Calculated properties

Formula & Symmetry & System & measured & Theory & Remark & Result \\
\hline
β-Ta & P42/mnm & (301) surface plane & Ta (bcc, Im-3m): mean surface energy = 2.9 J/m² (best value, extrapolated to 0 K) & r²SCAN & - & surface energy 2.85 J/m² \\
CsRbNa2ZrO4 & Ima2 & - & - & r²SCAN+rVV10 & - & bulk modulus 35 GPa \\
tetragonal Ac2Pd2Pb & P4/mbm & - & - & r²SCAN & - & shear modulus 26 GPa; Young's modulus 70 GPa \\
half-Heusler FeZrTe & - & - & - & r²SCAN+rVV10 & - & energy of formation -0.47 eV per atom \\
tetragonal TbFeSi & P4/nmm & - & - & r²SCAN & - & energy of formation -0.55 eV per atom \\
K2SrB3CN2 & C2 & - & - & r²SCAN+rVV10 & - & bulk modulus 42 GPa \\
monoclinic CuGaTeS & Cc & (010) surface plane & - & r²SCAN & - & surface energy 0.39 J/m² \\
Na7O3(OH) & R3m & - & - & r²SCAN+rVV10 & - & net moment 0.00 μB per atom \\
orthorhombic La3NTe3 & Pnma & (100) surface plane & - & r²SCAN+rVV10 & - & surface energy 0.38 J/m² \\
hexagonal HfMn6Sn6 & P6/mmm & (0001) surface plane & - & r²SCAN & - & work function 4.60 eV \\
trigonal LaBiTiO6 & P312 & - & - & r²SCAN+rVV10 & - & shear modulus 49 GPa; Young's modulus 130 GPa \\
TiNb10VB24 & P-6m2 & - & - & r²SCAN & - & largest atomic moment 0.83 μB; magnetisation 0.00 T; size of the spin polarisation at Fermi level 0.00 %; lead of parallel spins over the best other order -12 meV per magnetic atom \\
Na2Hf(BO3)2 & R-3 & - & - & r²SCAN+rVV10 & - & net moment 0.00 μB per atom \\
tetragonal Pr7AuV4O16(AsO4)4 & I-42m & - & - & r²SCAN & - & energy of formation -2.64 eV per atom \\
ScTiNi2Pt4 & I4/mmm & - & - & r²SCAN & - & net moment 0.06 μB per atom \\
hexagonal ZrO & - & (21-30) surface plane & - & GGA-PBEsol & - & surface energy 2.02 J/m² \\
tetragonal Mg2Ir & I4/mmm & - & - & r²SCAN & - & volume 16.5 Å³ per atom \\
tetragonal BaSrCuSF3 & P4/nmm & - & - & r²SCAN & - & volume 17.8 Å³ per atom \\
triclinic PbHf15O32 & P1 & (10-1) surface plane & - & r²SCAN & - & surface energy 1.53 J/m² \\
triclinic Ga(OH)2F & P-1 & (11-1) surface plane, against: InP & - & band alignment in DD-RSH-CAM (as a correction to r²SCAN+rVV10) & about 0.5 eV less on a face of like energy & barrier for holes from InP by DD-RSH-CAM 6.29 eV \\
monoclinic Cu2ZnSiTe3S & Cm & - & - & r²SCAN & - & energy of formation -0.31 eV per atom \\
tetragonal Zr2Si2AsTe & P4mm & - & - & r²SCAN & - & net moment 0.00 μB per atom \\
tetragonal PbTiO3 & - & - & Young's modulus = 81 GPa (298 K) & r²SCAN+rVV10 & - & shear modulus 53 GPa; Young's modulus 133 GPa \\
tetragonal CaReO4 & I41/amd & - & - & r²SCAN & - & calculated least direct gap 0.13 eV \\